First-principles data

The reaction Si-N + NH3 → Si-NH2 + H-N of one molecule with one Si-N bond in silicon-rich a-SiN:H ([H] = 13 at.%, cell composition Si52N56H16) (N bound to 3 Si is displaced from Si with 1 H and 3 N ligands, at a single representative 1.71 Å bond forming Si–N–Si angles of 115° and 118°) was studied in r2SCAN on r2SCAN+rVV10 geometries (remark: not checked against measurements; the glass is a bond-switching model; other bonds change too; includes a lasting rearrangement of the glass), where its pre-reactive complex energy relative to the separated reactants (free molecule and empty glass) equals 0.98 eV.

Within rev-vdW-DF2, the surface reaction SiHCl2_ads → SiCl2_ads + H_ads on NiSi(111), Ni/Si termination is found to have a transition-state Si–H bond length for the bond being broken of 1.90 Å, a transition-state imaginary-mode wavenumber with immobile slab atoms, sign dropped of 112 cm-1, a q_ads(TS), net Bader charge of -0.45 e and a ZPE correction to E_a,fwd of -0.09 eV.

Within r2SCAN meta-GGA, an In atom (neighbours O at 2.11, 2.11, 2.13 and 2.17 Å; H at 1.88 Å; nearest metal Ga at 3.06 Å; 1.88 Å from the defect) at an O vacancy holding one H (charge +1; as H on metal; the missing O was bonded to 2 In and 1 Ga; nearest metals In at 2.0 Å, In at 2.1 Å, Ga at 3.0 Å, In at 3.3 Å and Zn at 3.3 Å) in amorphous In-Ga-Zn-O (In:Ga:Zn = 1:2:1) (remark: such values missed their lab check, which had only other elements; a learned potential made the glass) is found to have a C_Q(¹¹⁵In) of 168 MHz and a η_Q of 0.63.

Within RPBE//rev-vdW-DF2, the reaction cyclo[CH(CH(CH3)2)CH2CH2CH(CH3)CH2CH2]* → cyclo[C(CH(CH3)2)CH2CH2CH(CH3)CH2CH2]* + H* on Ru(0001) (remark: not checked against measurements) is found to have a Δ_rE for separately adsorbed species of 0.87 eV.

Within rev-vdW-DF2//r2SCAN+rVV10, the reaction [C5H7O2]* + Mo(C6H6)2 → [C5H7O2]Mo(C6H6)* + C6H6 at a full inhibitor layer of acetylacetone (enol) (bound by Hacac + OH* → C5H7O2* + H2O; 3.6 per nm²), less one molecule per cell, on amorphous Al2O3 with 7.2 OH per nm² (1.11 nm² cell) (remark: not checked against measurements; a lower path may exist; a structure isn't fully relaxed; an unconfirmed saddle; one patch of a glass that a learned potential made; the slab has a lower form) is found to have a transition-state energy referenced to the reactants at infinite separation of 1.86 eV.

Within B2GP-PLYP-D3(BJ)//ωB97X-D3(BJ), the gas-phase dissociation n-C5H12 → CH3CH2CHCH2CH3 + H (parent molecule: pentane) (remark: not checked against measurements) is found to have a BDE at 0 K of 4.08 eV.

Within r2SCAN meta-GGA, a Ga atom (neighbours O at 1.83, 1.85, 1.86 and 1.87 Å; nearest metal Zn at 2.88 Å; 3.97 Å from the defect) at interstitial H (charge +1; as a hydroxyl; nearest metals In at 2.6 Å, Ga at 2.7 Å, Zn at 2.7 Å, Zn at 2.8 Å and Ga at 3.0 Å) in non-crystalline InGaZnO4 (remark: such values missed their lab check; a learned potential made the glass) is found to have a quadrupole interaction constant C_Q of the ⁷¹Ga nucleus of -11.7 MHz and a η_Q of 0.48.

Within vdW-DF2, O2 on a (2×2)-O overlayer at fcc hollows on Ir(111), θ_O = 1/4 ML (molecularly adsorbed at 0.98 per nm²) (remark: not checked against measurements) is found to have an adsorption energy, defined as E(adsorbate/surface) − E(surface) − E(free adsorbate) of -1.01 eV.